First-principles data

Q: What does r2SCAN give for Ga2LaNi2Sc (space group P-3m1)?
A: The near-Fermi-level density of states (DOS, window half-width ≈ 0.2 eV) is 0.831 states/eV per atom.

Task: estimate the r2SCAN result for the (11-20) facet of AuBiNiSn (space group P3m1) (6.3 Å thick).
Answer: near-Fermi-level density of states (DOS, window half-width ≈ 0.2 eV) 0.647 states/eV per atom